{"formula": "hexagonal potassium arsenide", "sg": "P6₃/mmc", "xc": "G0W0@r2SCAN (with r2SCAN's spin-orbit coupling added)", "calculated least direct gap by G0W0 with spin-orbit coupling [eV]": 0.98, "calculated excess of the least direct gap over the band gap by G0W0 with spin-orbit coupling [eV]": 0.02}
{"formula": "beta-tin selenide", "sg": "Cmcm", "xc": "G0W0@r2SCAN (with r2SCAN's spin-orbit coupling added)", "calculated least direct gap by G0W0 with spin-orbit coupling [eV]": 0.73, "calculated excess of the least direct gap over the band gap by G0W0 with spin-orbit coupling [eV]": 0.09}
{"formula": "orthorhombic PbSnSe₃", "sg": "Pnma", "xc": "G0W0@r2SCAN (with r2SCAN's spin-orbit coupling added)", "calculated least direct gap by G0W0 with spin-orbit coupling [eV]": 1.19, "calculated excess of the least direct gap over the band gap by G0W0 with spin-orbit coupling [eV]": 0.04}
{"formula": "cubic Sc₄SiS₈", "sg": "F4̄3m", "xc": "G0W0@r2SCAN", "calculated least direct gap by G0W0 with spin-orbit coupling [eV]": 1.81, "calculated excess of the least direct gap over the band gap by G0W0 with spin-orbit coupling [eV]": 0.00}
{"formula": "rhombohedral bismuth selenide", "sg": "R3̄c", "xc": "G0W0@r2SCAN (with r2SCAN's spin-orbit coupling added)", "calculated least direct gap by G0W0 with spin-orbit coupling [eV]": 0.73, "calculated excess of the least direct gap over the band gap by G0W0 with spin-orbit coupling [eV]": 0.07}
{"formula": "orthorhombic Ba₂GeTe₂Se₂", "sg": "Pnma", "xc": "G0W0@r2SCAN (with r2SCAN's spin-orbit coupling added)", "calculated least direct gap by G0W0 with spin-orbit coupling [eV]": 2.20, "calculated excess of the least direct gap over the band gap by G0W0 with spin-orbit coupling [eV]": 0.00}
{"formula": "2H-tungsten diselenide", "xc": "G0W0@r2SCAN (with r2SCAN's spin-orbit coupling added)", "calculated least direct gap by G0W0 with spin-orbit coupling [eV]": 1.71, "calculated excess of the least direct gap over the band gap by G0W0 with spin-orbit coupling [eV]": 0.32}
{"formula": "tetragonal thallium indium ditelluride", "sg": "I4/mcm", "xc": "G0W0@r2SCAN (with r2SCAN's spin-orbit coupling added)", "calculated least direct gap by G0W0 with spin-orbit coupling [eV]": 1.21, "calculated excess of the least direct gap over the band gap by G0W0 with spin-orbit coupling [eV]": 0.10}